Computed values

When a two-atom system of uncharged Br and Y in free space (lowest electronic state found, relative to the separate atoms) is calculated with scalar-relativistic MP2 (remark: not checked against measurements), the pair potential V(r) at r = 1.5 Å is 24.27 eV, the pair potential V(r) at r = 1.6 Å is 14.91 eV, the pair potential V(r) at r = 1.8 Å is 3.790 eV, the pair potential V(r) at r = 2 Å is -1.581 eV and the pair potential V(r) at r = 2.2 Å is -3.984 eV.

We ran scalar-relativistic LDA on a two-atom system of uncharged N and K in free space (lowest electronic state found, relative to the separate atoms) (remark: not checked against measurements) and found that its pair potential V(r) at r = 0.8 Å is 69.16 eV, its pair potential V(r) at r = 0.9 Å is 38.79 eV, its pair potential V(r) at r = 1 Å is 21.91 eV, its pair potential V(r) at r = 1.1 Å is 12.55 eV, its pair potential V(r) at r = 1.2 Å is 7.336 eV and its pair potential V(r) at r = 1.3 Å is 4.371 eV.

When a two-atom system of uncharged Zn and Lu in free space (lowest electronic state found, relative to the separate atoms) is calculated with scalar-relativistic ωB97M-V (remark: not checked against measurements), the pair potential V(r) at r = 1.4 Å is 27.77 eV, the pair potential V(r) at r = 1.5 Å is 18.93 eV, the pair potential V(r) at r = 1.6 Å is 13.16 eV, the pair potential V(r) at r = 1.8 Å is 6.657 eV, the pair potential V(r) at r = 2 Å is 3.347 eV and the pair potential V(r) at r = 2.2 Å is 1.440 eV.

We ran scalar-relativistic CCSD(T) on a two-atom system of uncharged H and La in free space (lowest electronic state found, relative to the separate atoms) (remark: not checked against measurements) and found that its pair potential V(r) at r = 0.05 Å is 10549.4 eV, its pair potential V(r) at r = 0.07 Å is 6580.0 eV, its pair potential V(r) at r = 0.15 Å is 1947.9 eV, its pair potential V(r) at r = 0.2 Å is 1165.8 eV, its pair potential V(r) at r = 0.25 Å is 748.0 eV and its pair potential V(r) at r = 0.3 Å is 501.1 eV.

We ran scalar-relativistic r2SCAN on a two-atom system of uncharged Ar and Ni in free space (lowest electronic state found, relative to the separate atoms) (remark: not checked against measurements) and found that its pair potential V(r) at r = 1.1 Å is 40.06 eV, its pair potential V(r) at r = 1.2 Å is 25.43 eV, its pair potential V(r) at r = 1.3 Å is 15.91 eV, its pair potential V(r) at r = 1.4 Å is 9.806 eV, its pair potential V(r) at r = 1.5 Å is 5.983 eV and its pair potential V(r) at r = 1.6 Å is 3.662 eV.

When an isolated pair of neutral F and Ni atoms (lowest electronic state found, relative to the separate atoms) is calculated with scalar-relativistic CCSD(T) (remark: not checked against measurements), the pair potential V(r) at r = 0.125 Å is 12019.0 eV, the pair potential V(r) at r = 0.15 Å is 8657.9 eV, the pair potential V(r) at r = 0.2 Å is 4901.8 eV, the pair potential V(r) at r = 0.25 Å is 3054.2 eV, the pair potential V(r) at r = 0.3 Å is 2050.1 eV and the pair potential V(r) at r = 0.35 Å is 1418.3 eV.

We ran scalar-relativistic r2SCAN on a two-atom system of uncharged Co and Tl in free space (lowest electronic state found, relative to the separate atoms) (remark: not checked against measurements; r2SCAN's free Co atom has a configuration that isn't the lowest in CCSD(T); lacks spin-orbit coupling, which matters here) and found that its pair potential V(r) at r = 1.6 Å is 12.52 eV, its pair potential V(r) at r = 1.8 Å is 4.046 eV, its pair potential V(r) at r = 2 Å is 0.378 eV, its pair potential V(r) at r = 2.2 Å is -1.252 eV and its pair potential V(r) at r = 2.4 Å is -1.873 eV.

We ran scalar-relativistic Hartree-Fock on a two-atom system of uncharged Mg and Sn in free space (lowest electronic state found, relative to the separate atoms) (remark: not checked against measurements) and found that its pair potential V(r) at r = 1.8 Å is 6.090 eV, its pair potential V(r) at r = 2 Å is 2.765 eV, its pair potential V(r) at r = 2.2 Å is 0.938 eV and its pair potential V(r) at r = 2.4 Å is 0.005 eV.